* LaY₅Ta₂O₁₄ [C2/m]: GGA-PBEsol (remark: doubtful: the cell and its end members may not have kept one structure) ΔE_mix vs. Cmcm La₃TaO₇ and Cmcm Y₃TaO₇ -17.84 meV atom⁻¹